Simulation summary

At the r²SCAN with HSE06 band edges level, Pt at an interstitial site in alpha-quartz SiO2 (#154) (remark: a lower state may be missing) shows a zero phonon line (electron capture at charge +1) of 4.34 eV, a relaxation energy (electron capture at charge +1) of 1.48 eV, a mean phonon energy (electron capture at charge +1) of 62 meV, a classical barrier to nonradiative capture (electron capture at charge +1) of 1.39 eV and an emission width at 300 K (electron capture at charge +1) of 0.78 eV.

At the r²SCAN ΔSCF on r²SCAN+rVV10 geometries level, a surface Ga atom (bonded to 3 O, and to W of the adsorbate; 1.8 Å below the adsorbate-free surface's top heavy atom) beside intact adsorbed W(CO)6 on bare a-InGaZnO4 (at a coverage of 0.86/nm²) (remark: its lab check passed, but had no case like this; one small patch, and a learned potential made the glass; a bond of the surface opens) shows a core-level Ga 2p3/2 binding-energy shift (relative to the substrate's own line) of -0.01 eV, an initial-state part of the Ga 2p3/2 shift (relative to the substrate's own line) of 0.43 eV and a final-state (screening) part of the Ga 2p3/2 shift (relative to the substrate's own line) of -0.44 eV.

At the CCSD(T)//ωB97X-D3(BJ) level, the gas-phase dissociative ionization e⁻ + MoCl(NMe2) → Mo(NMe2) + Cl⁺ + 2 e⁻ (remark: not checked against measurements) shows a thermochemical threshold energy at 0 K of 17.54 eV.

According to PBEsol on rescaled r²SCAN geometries, a substrate-free layer, 0.76 nm thick, parallel to the (100) plane of cubic Rh (#225) (4-atomic-layer slab, ordered O adsorption on the top side at a coverage of 6.9 × 10¹⁴ atoms/cm², conduction along [011] at 300 K) (remark: not checked against measurements) has a ballistic conductance per width of 13.3 G₀/nm, a ballistic conductance per cross-sectional area of 1.36 ×10¹⁵ S/m², a ratio to the bulk's ballistic conductance per area of 0.586 and a ratio to the bulk's conductivity (at the same constant relaxation time) of 0.350.

According to r2SCAN meta-GGA, an O vacancy near the interface of amorphous Y2O3 on amorphous SiO2 (1.3 Å into the amorphous Y2O3 from interface 1, total charge +1, reaction: H in the O vacancy → the vacancy + H on a nearby anion) (remark: one path at one site in one model; only H's modes are counted, with one too many at the saddle; not checked against measurements) has a zero-point correction to the forward barrier (with hydrogen) of 0.024 eV, a zero-point correction to the forward barrier (with deuterium) of 0.017 eV, a zero-point correction to the reverse barrier (with hydrogen) of -0.092 eV, a zero-point correction to the reverse barrier (with deuterium) of -0.065 eV, a zero-point correction to the reaction energy (with hydrogen) of 0.116 eV and a zero-point correction to the reaction energy (with deuterium) of 0.082 eV.

At the HSE06 (partly with r²SCAN force constants) + T-matrix and Boltzmann transport level, a H atom occupying a P lattice site in zinc-blende BP (charge q = 0, with off-site relaxation of H, n_def = 1×10²⁰ cm⁻³) (remark: the same calculation in r2SCAN missed its lab check; from a small supercell, whose images affect the defect strongly) shows a lattice thermal conductivity at 300 K (free paths limited by boundaries to 20 nm) of 24.8 W/(m K), a lattice thermal conductivity at 300 K (free paths limited by boundaries to 100 nm) of 50.0 W/(m K) and a lattice thermal conductivity at 300 K (free paths limited by boundaries to 1000 nm) of 85.1 W/(m K).

At the r2SCAN meta-GGA level, an O-site vacancy paired with H at an interstitial site in tetragonal ZrSiO4 (#141) (charge -1, C1 symmetry, atom: the defect's H, with 2 Zr, 3 O and 1 Si as neighbours) shows an on-site force constant (stiffest axis, with all other atoms held) of 7.99 eV/Å², an on-site force constant (middle axis, with all other atoms held) of 4.09 eV/Å², an on-site force constant (softest axis, with all other atoms held) of 3.03 eV/Å² and a harmonic zero-point energy with H less that with D of 61 meV.

At the RPBE level, Mo_Rh at the Σ5 (310)[001] STGB of CsCl-type RhAl (areal solute density 1/0.84 nm⁻²) (remark: not checked against measurements) shows a segregation energy from a substitutional site in bulk RhAl (negative if bound) (most stable site) of -0.45 eV.

According to LAK on r²SCAN+rVV10 geometries, phosphorus-doped 2H-WSe2 (P63/mmc) at a doping level of 5.0×10²⁰ atoms/cm³ (1.56% Se-site substitution) (bulk layered host at its undoped r2SCAN+rVV10 lattice constants, regularly spaced neutral dopants, without spin-orbit effects) (remark: the same calculation in HSE06 missed its lab check; the sampled k-points may miss some valleys) has an optical effective mass (undoped host with as many holes in jellium) of 0.838 m_e and a unscreened plasma energy (undoped host with as many holes in jellium) of 0.910 eV.

At the r²SCAN-D4//ωB97X-D3(BJ) level, gaseous C3F8 (name: octafluoropropane) (remark: this method's mean absolute error is over its lab check's limit) shows a vertical ionization energy of 12.56 eV.

At the r2SCAN meta-GGA level, Ge on N's site in beta-Si3N4 (P63/m) (on the N site with 3 Si neighbours at a mean 1.73 Å, net spin 1 μB at charge 0 and 0 μB at charge -1, in a metastable form at charge -1) (remark: one charge is never the lowest (negative U)) shows a mass-weighted displacement ΔQ between the charge states (0/-1) of 0.93 amu^½ Å and a largest displacement of an atom between the charge states (0/-1) of 0.13 Å.

At the transition-state theory on r²SCAN+rVV10 level, the reaction O-H* + Ru(C6H6)(chd) → O-Ru(chd)(C6H6·H)* (Ru(C6H6)(chd) = (benzene)(1,3-cyclohexadiene)ruthenium) on amorphous TiO2 with 4.1 OH per nm² (1.46 nm² cell, gas at 10 Pa) (remark: this method missed its lab check on sticking probabilities; a lower path may exist; one patch of a glass that a learned potential made; the product can fall back, so it assumes a further step that takes 1 s; with estimated vibrations) shows a log10 of the net rate per site in s⁻¹, ignoring competing reactions (150 °C) of -6.0, a log10 of the net rate per site in s⁻¹, ignoring competing reactions (250 °C) of -7.6, a log10 of the net rate per site in s⁻¹, ignoring competing reactions (350 °C) of -8.9 and a log10 of the net rate per site in s⁻¹, ignoring competing reactions (450 °C) of -9.8.